DFT results

The V<sub>S</sub> defect in ordered AgGaSe<sub>1.5</sub>S<sub>0.5</sub> (space group C2, monoclinic) was studied in r²SCAN with HSE06 band edges, where its trap level E<sub>t</sub> − E<sub>v</sub> (+2/0) equals 0.52 eV, its trap depth E<sub>c</sub> − E<sub>t</sub> (+2/0) equals 1.12 eV, its trap level E<sub>t</sub> − E<sub>v</sub> (0/-1) equals 1.44 eV and its trap depth E<sub>c</sub> − E<sub>t</sub> (0/-1) equals 0.21 eV.
Within hybrid DFT (HSE06), the Hg<sub>Ag</sub> defect in AgHg<sub>2</sub>AlS<sub>4</sub> (space group I-42m, tetragonal) is found to have a trap level E<sub>t</sub> − E<sub>v</sub> (+1/0) of 1.57 eV and a trap depth E<sub>c</sub> − E<sub>t</sub> (+1/0) of 0.00 eV.
The V<sub>As</sub> defect in ordered In<sub>0.25</sub>Al<sub>0.75</sub>As (space group P-43m, cubic) was studied in r²SCAN with HSE06 band edges, where its trap level E<sub>t</sub> − E<sub>v</sub> (+3/+1) equals 0.14 eV, its trap depth E<sub>c</sub> − E<sub>t</sub> (+3/+1) equals 2.04 eV, its trap level E<sub>t</sub> − E<sub>v</sub> (+1/0) equals 1.19 eV, its trap depth E<sub>c</sub> − E<sub>t</sub> (+1/0) equals 0.99 eV, its trap level E<sub>t</sub> − E<sub>v</sub> (0/-1) equals 1.32 eV and its trap depth E<sub>c</sub> − E<sub>t</sub> (0/-1) equals 0.86 eV.
A nearest-neighbor B<sub>C</sub>–H<sub>i</sub> pair in 4H-carborundum was studied in DFT (r2SCAN), where its trap level E<sub>t</sub> − E<sub>v</sub> (0/-2) equals 2.45 eV.
The V<sub>Si</sub> defect in SrMg<sub>3</sub>SiN<sub>4</sub> (space group I4<sub>1</sub>/a, tetragonal) was studied in r²SCAN with HSE06 band edges, where its trap level E<sub>t</sub> − E<sub>v</sub> (+4/+3) equals 0.24 eV, its trap depth E<sub>c</sub> − E<sub>t</sub> (+4/+3) equals 3.52 eV, its trap level E<sub>t</sub> − E<sub>v</sub> (+3/+2) equals 1.11 eV, its trap depth E<sub>c</sub> − E<sub>t</sub> (+3/+2) equals 2.65 eV, its trap level E<sub>t</sub> − E<sub>v</sub> (+2/+1) equals 1.58 eV and its trap depth E<sub>c</sub> − E<sub>t</sub> (+2/+1) equals 2.18 eV.
The N<sub>Se</sub> defect in Cu<sub>2</sub>BeSiSe<sub>4</sub> (space group I-42m, tetragonal) was studied in DD-RSH-CAM, where its trap level E<sub>t</sub> − E<sub>v</sub> (0/-1) equals 0.08 eV and its trap depth E<sub>c</sub> − E<sub>t</sub> (0/-1) equals 2.02 eV.
Within r²SCAN+rVV10 with HSE06 band edges, V on La's site in BaLaAuTeSe2 (space group Cmcm) (remark: further charges may be stable) is found to have a trap level E<sub>t</sub> − E<sub>v</sub> (+1/0) of 0.02 eV, a trap depth E<sub>c</sub> − E<sub>t</sub> (+1/0) of 1.74 eV, a trap level E<sub>t</sub> − E<sub>v</sub> (0/-1) of 0.56 eV and a trap depth E<sub>c</sub> − E<sub>t</sub> (0/-1) of 1.21 eV.
The Cu<sub>i</sub> defect in coesite (silicon dioxide) (space group C2/c, monoclinic) was studied in hybrid DFT (HSE06), where its trap level E<sub>t</sub> − E<sub>v</sub> (+2/+1) equals 1.38 eV, its trap depth E<sub>c</sub> − E<sub>t</sub> (+2/+1) equals 6.32 eV, its trap level E<sub>t</sub> − E<sub>v</sub> (+1/0) equals 6.04 eV, its trap depth E<sub>c</sub> − E<sub>t</sub> (+1/0) equals 1.67 eV, its trap level E<sub>t</sub> − E<sub>v</sub> (0/-1) equals 6.07 eV and its trap depth E<sub>c</sub> − E<sub>t</sub> (0/-1) equals 1.64 eV.
The F<sub>S</sub> defect in NaInSnS<sub>4</sub> (space group I-4, tetragonal) was studied in r²SCAN+rVV10 with HSE06 band edges (remark: further charges may be stable), where its trap level E<sub>t</sub> − E<sub>v</sub> (+1/-1) equals 2.09 eV and its trap depth E<sub>c</sub> − E<sub>t</sub> (+1/-1) equals 1.08 eV.
Within r²SCAN with HSE06 band edges, the Be<sub>B</sub> defect in heidornite (Na<sub>2</sub>Ca<sub>3</sub>B<sub>5</sub>O<sub>8</sub>(SO<sub>4</sub>)<sub>2</sub>(OH)<sub>2</sub>Cl) (Wyckoff position 4e at (0, 0.81, 0.25)) (remark: further charges may be stable) is found to have a trap level E<sub>t</sub> − E<sub>v</sub> (0/-1) of 2.57 eV and a trap depth E<sub>c</sub> − E<sub>t</sub> (0/-1) of 4.94 eV.
A vacancy on the tellurium sublattice (V_Te) in mercury beryllium telluride HgBeTe2 (space group I-42d, #122) was studied in hybrid DFT (HSE06), where its trap level E<sub>t</sub> − E<sub>v</sub> (+2/0) equals 0.58 eV, its trap depth E<sub>c</sub> − E<sub>t</sub> (+2/0) equals 1.33 eV, its trap level E<sub>t</sub> − E<sub>v</sub> (0/-2) equals 1.05 eV and its trap depth E<sub>c</sub> − E<sub>t</sub> (0/-2) equals 0.86 eV.
Within r²SCAN+rVV10 with HSE06 band edges, the Li<sub>Mg</sub> defect in ordered Mg<sub>0.5</sub>Zn<sub>0.5</sub>Se (space group R3m, rhombohedral) (remark: further charges may be stable) is found to have a trap level E<sub>t</sub> − E<sub>v</sub> (0/-1) of 0.63 eV and a trap depth E<sub>c</sub> − E<sub>t</sub> (0/-1) of 2.13 eV.